According to PBE0-D3(BJ), gaseous PtCl3 has a total dipole moment of 0.15 D, a HOMO eigenvalue of -8.11 eV, a calculated energy difference between the LUMO and the HOMO of 2.56 eV, a zero-point vibrational energy of 8.8 kJ mol⁻¹, a molar entropy under standard conditions of pressure, 298 K of 353 J/(mol K) and a calculated harmonic wavenumber of the strongest IR absorption band of 408 1/cm.

According to r²SCAN, a Sb-for-Sn substitution neighboring a Ga-for-Sn substitution in rutile tin dioxide (charge 0, atom: O with 1 Sb at 1.98 Å, 1 Ga at 2.08 Å and 1 Sn at 2.08 Å, 2.0 Å from the defect) has an O Bader charge q (ground state) of -1.27 e and a defect-induced change in the Bader charge on oxygen of 0.02 e.

According to r²SCAN-D4//ωB97X-D3(BJ), gas-phase negative ion formation via e⁻ + H2SO4 → HOSO3⁻ + H (parent molecule: sulfuric acid) (remark: not checked against measurements) has a thermochemical threshold at 0 K of -0.11 eV.

According to HSE06 on r²SCAN geometries, an O atom (bonded to 1 Ga and 3 Zn; 2.33 Å from the defect) at interstitial H (charge -1; as H on metal; nearest metals In at 1.8 Å, Zn at 1.9 Å, Zn at 1.9 Å, Zn at 2.3 Å and Ga at 3.2 Å) in amorphous InGaZnO_x (In/Ga/Zn molar ratio 2/1/1) (remark: such values missed their lab check; a learned potential made the glass; usually not the lowest form at this charge) has a C_Q(¹⁷O) of 3.86 MHz.